Computed values

crystal; space group; theory; formation energy from the elements [eV/atom]
AlBN2; P3m1; DFT-r2SCAN; -1.10